Calculated properties

At the DFT-r2SCAN level, monoclinic Ca3Mg7Ga4 (space group C2/m, No. 12) shows a dNN(Mg–Ga) of 2.78 Å and a dNN(Ca–Ga) of 3.15 Å.
At the DFT-r2SCAN level, hexagonal PaPtBe (space group P6_3/mmc, No. 194) shows a dNN(Pt–Be) of 2.45 Å and a dNN(Pa–Pt) of 2.98 Å.
According to r2SCAN+U, monoclinic NiFeCrO4 (space group P2_1, No. 4) has a dNN(Ni–O) of 1.96 Å, a dNN(Cr–O) of 1.98 Å and a dNN(Fe–O) of 2.01 Å.
According to DFT-r2SCAN, MgTi3Ni4 (space group R-3m) has a dNN(Ti–Ni) of 2.43 Å and a dNN(Mg–Ni) of 2.66 Å.
According to DFT-r2SCAN, monoclinic Cr2PdAu6 (space group C2/m, No. 12) has a shortest Au–Au bond length of 2.78 Å, a dNN(Cr–Au) of 2.82 Å and a dNN(Pd–Au) of 2.82 Å.
At the DFT-r2SCAN level, rhombohedral Be2(BO3)I (space group R-3c, No. 167) shows a dNN(B–O) of 1.37 Å, a dNN(Be–O) of 1.60 Å and a dNN(Be–I) of 2.55 Å.
According to r2SCAN+U, monoclinic Cs2UBr4F2 (space group C2/m, No. 12) has a dNN(U–F) of 2.08 Å, a dNN(U–Br) of 2.85 Å and a dNN(Cs–F) of 3.17 Å.
According to DFT-r2SCAN, tetragonal SrAu5Ga (space group I-4m2, No. 119) has a dNN(Au–Ga) of 2.66 Å, a shortest Au–Au bond length of 2.81 Å and a dNN(Sr–Au) of 3.12 Å.